| formula | system | method | remark | result |
|---|---|---|---|---|
| reaction Rh(CH2CHCH2)(CO)2* → Rh(CH2CHCH)(CO)2* + H* on Si-terminated MnP-type RhSi(011) (axes b < a < c) precovered with 3.8 CH2CHCH2 per nm² | A = 1.58 nm² | harmonic transition-state theory on rev-vdW-DF2 | this method missed its lab check on clean surfaces' barriers; the layer has a lower arrangement that the search missed; the barrier may be far too high, as the path may not begin at the reactant's lowest pose; the barrier may be too low, as DFT didn't follow the whole path; any barrier to entering the layer is left out; may be too fast, as any rise to the separated fragments isn't counted | log10 of the reactive uptake coefficient at 300 °C, excluding site blocking by the layer -2.5 |
| the reaction MoO2Cl2* → MoOCl2* + O* on Si-terminated tetragonal MoSi2(112) precovered with 4.0 N(CH3)2 per nm² | 1.24 nm² cell | harmonic transition-state theory on rev-vdW-DF2 | this method missed its lab check on clean surfaces' barriers; the surface itself rearranges; any barrier to entering the layer is left out; may be too fast, as any rise to the separated fragments isn't counted | log10 of the reactive uptake coefficient at 300 °C, excluding site blocking by the layer 0.0 |
| reaction Al(acac)I2* → AlI2* + acac* on Al/Cu-terminated θ-CuAl2(101) | acac: acetylacetonate | harmonic transition-state theory on RPBE//rev-vdW-DF2 | the path may rise further; only an estimate, as no saddle converged | log10 of the reaction probability per gas-surface collision at 300 °C -13.7 |
| the reaction HCOOH* → CHOH* + O* on Mo(321) precovered with 3.0 (CH3)3CN per nm² | 1.67 nm² cell | harmonic transition-state theory on optB88-vdW//rev-vdW-DF2 | the same calculation in rev-vdW-DF2 missed its lab check on clean surfaces' barriers; the layer has a lower arrangement that the search missed; counts from the reactant's rearranged layer; the search may have missed a lower arrangement of the layer; any barrier to entering the layer is left out | log10 of the reactive uptake coefficient at 300 °C, excluding site blocking by the layer 0.0 |
| reaction AlH(CH₃)₂* → AlH(CH₃)* + CH₃* on Al/Ir-terminated IrAl(110) precovered with 7.8 CH₃ per nm² | A = 1.02 nm² | harmonic transition-state theory on r²SCAN+rVV10//rev-vdW-DF2 | the same calculation in rev-vdW-DF2 missed its lab check on clean surfaces' barriers; the saddle has no imaginary mode on a rigid slab; the surface itself rearranges; the layer rearranges into a higher form than its reference, and a lower one may exist; any barrier to entering the layer is left out | log10 of the reactive uptake coefficient at 300 °C, excluding site blocking by the layer -16.4 |
| reaction SiHCl₃* → SiCl₃* + H* on Si-terminated TaSi₂(101̄2) precovered with 3.9 N(CH₃)₂ per nm² | A = 1.53 nm² | harmonic transition-state theory on RPBE//rev-vdW-DF2 | the barrier may be too low, as DFT didn't follow the whole path; may be too fast, as any rise to the separated fragments isn't counted | log10 of the reactive uptake coefficient at 300 °C, excluding site blocking by the layer -21.2 |
| breakdown of Ni(PF₃)₄ already adsorbed on Al/Ni-terminated NiAl(110) into Ni(PF₃)₃* and PF₃* | - | harmonic transition-state theory on optB88-vdW//rev-vdW-DF2 | the same calculation in rev-vdW-DF2 missed its lab check on barriers | log10 of the reaction probability per gas-surface collision at 300 °C -8.6 |
| HCHO* dissociation to HCO* and H* on the Ru(0001) surface with 1.9 preadsorbed EtCp ligands per nm² | A = 1.59 nm² | harmonic transition-state theory on optB88-vdW//rev-vdW-DF2 | the same calculation in rev-vdW-DF2 missed its lab check on clean surfaces' barriers; any barrier to entering the layer is left out | log10 of the reactive uptake coefficient at 300 °C, excluding site blocking by the layer 0.0 |
| reaction Rh(Me-amd)(CO)2* → Rh(CO)2* + Me-amd* on Rh(111) precovered with 11.4 Al per nm² | 1.57 nm² cell, Me-amd: N,N'-dimethylacetamidinate | harmonic transition-state theory on r²SCAN+rVV10//rev-vdW-DF2 | the same calculation in rev-vdW-DF2 missed its lab check on clean surfaces' barriers; the layer has a lower arrangement that the search missed; the surface itself rearranges; the search may have missed a lower arrangement of the layer; no saddle, as the path falls straight to the products; the slab's lower magnetic state isn't used; may be too fast, as any rise to the separated fragments isn't counted | log10 of the reaction probability per gas-surface collision at 300 °C 0.0 |
| the reaction CH3CH(CH3)OH* → CH3CH(CH3)O* + H* on Ir(111) precovered with 7.8 CO per nm² | 1.03 nm² cell | harmonic transition-state theory on RPBE//rev-vdW-DF2 | the layer rearranges into a higher form than its reference, and a lower one may exist; any barrier to entering the layer is left out; may be too fast, as any rise to the separated fragments isn't counted | log10 of the reactive uptake coefficient at 300 °C, excluding site blocking by the layer -21.6 |
| Co(CH₂CHCH₂)(CO)₃* → Co(CO)₃* + CH₂CHCH₂* step on a mixed Co/Si-terminated CoSi(100) slab carrying 5.1 co-adsorbed I per nm² | A = 1.56 nm² | harmonic transition-state theory on RPBE//rev-vdW-DF2 | any barrier to entering the layer is left out; may be too fast, as any rise to the separated fragments isn't counted | log10 of the reactive uptake coefficient at 300 °C, excluding site blocking by the layer -32.9 |
| the reaction AlI3* → AlI2* + I* on Al-terminated Al3Ta(110) precovered with 8.6 CH3O per nm² | 1.4 nm² cell | harmonic transition-state theory on RPBE//rev-vdW-DF2 | the layer has a lower arrangement that the search missed; the surface itself rearranges; only an estimate, as no saddle converged; may be too fast, as any rise to the separated fragments isn't counted | log10 of the reactive uptake coefficient at 300 °C, excluding site blocking by the layer -20.7 |